DFT results

When C11H10ClN3O in P-1, triclinic is calculated with HSE06 hybrid DFT, the calculated least direct gap is 4.38 eV and the calculated band gap with spin-orbit coupling is 4.37 eV.

We ran HSE06 hybrid DFT on Rb2BaNp2S7 in I4/mmm, tetragonal and found that its calculated least direct gap is 1.16 eV.

We ran HSE06 hybrid DFT on Li4AlAsO6 in C2, monoclinic and found that its calculated least direct gap is 6.43 eV and its calculated band gap with spin-orbit coupling is 6.17 eV.

When C13H13BrN2O3 in P-1 is calculated with HSE06 hybrid DFT, the calculated least direct gap is 5.09 eV and the calculated band gap with spin-orbit coupling is 5.06 eV.

When KLiSbBr6 in P312, trigonal is calculated with HSE06 hybrid DFT, the calculated least direct gap is 0.81 eV and the calculated band gap with spin-orbit coupling is 0.64 eV.

When BaGaSiH in P3m1, trigonal is calculated with HSE06 hybrid DFT, the calculated least direct gap is 1.54 eV and the calculated band gap with spin-orbit coupling is 0.99 eV.

When RhSBr in C2/m, monoclinic is calculated with r²SCAN+rVV10, the calculated least direct gap is 0.92 eV.

We ran HSE06 hybrid DFT on KCdPuTe3 in Cmcm, orthorhombic and found that its calculated least direct gap is 1.98 eV.

We ran r2SCAN meta-GGA on Li2RaP2 in I4/mmm, tetragonal and found that its calculated least direct gap is 0.68 eV and its calculated band gap with spin-orbit coupling is 0.64 eV.

When CsMnGe2Br8 in P-1, triclinic is calculated with r²SCAN+U+rVV10, the calculated least direct gap is 0.51 eV.

When Tl3Er2TmTe6 in C2/m, monoclinic is calculated with HSE06 hybrid DFT (remark: 4f levels left out), the calculated least direct gap is 1.50 eV, the calculated band gap with spin-orbit coupling is 0.83 eV and the calculated least direct gap with spin-orbit coupling is 1.24 eV.

We ran HSE06 hybrid DFT on C21H17ClFN3O2 in P1, triclinic and found that its calculated least direct gap is 4.44 eV and its calculated band gap with spin-orbit coupling is 4.41 eV.

When AcFePtO6 in P312 is calculated with HSE06 hybrid DFT, the calculated least direct gap is 1.68 eV and the calculated band gap with spin-orbit coupling is 1.50 eV.

We ran HSE06 hybrid DFT on BiF3 (bismuth(III) fluoride) in Pnma, orthorhombic and found that its calculated least direct gap is 6.93 eV, its calculated band gap with spin-orbit coupling is 5.68 eV and its calculated least direct gap with spin-orbit coupling is 5.69 eV.

When C16H12BrMnN2O3S in P-1, triclinic is calculated with HSE06 hybrid DFT, the calculated least direct gap is 2.36 eV and the calculated band gap with spin-orbit coupling is 2.36 eV.

When Li2TiV3O8 in R-3m is calculated with HSE06 hybrid DFT, the calculated least direct gap is 0.65 eV.

When HgSbF6 in P42/mcm is calculated with HSE06 hybrid DFT, the calculated least direct gap is 1.45 eV.

We ran r2SCAN meta-GGA on green phase BaHo2CuO5 (remark: 4f levels left out) and found that its calculated least direct gap is 1.59 eV.

We ran r²SCAN+rVV10 on YAlTe2 in Pm and found that its calculated least direct gap is 0.15 eV and its calculated band gap with spin-orbit coupling is 0.00 eV.

We ran HSE06 hybrid DFT on BaAs2 in P2_1/c, monoclinic and found that its calculated least direct gap is 1.03 eV and its calculated band gap with spin-orbit coupling is 0.91 eV.

We ran HSE06 hybrid DFT on Ag2HfF6 in C2/c, monoclinic and found that its calculated least direct gap is 4.21 eV, its calculated band gap with spin-orbit coupling is 4.08 eV and its calculated least direct gap with spin-orbit coupling is 4.12 eV.

We ran HSE06 hybrid DFT on Yb2Cu3(TeO3)4Cl4 in P-1, triclinic and found that its calculated least direct gap is 3.41 eV.

We ran HSE06 hybrid DFT on Ca2FeWO6 in P1, triclinic and found that its calculated least direct gap is 2.16 eV and its calculated band gap with spin-orbit coupling is 2.07 eV.

When C12H17OP in P2_1, monoclinic is calculated with r²SCAN+rVV10, the calculated least direct gap is 4.12 eV.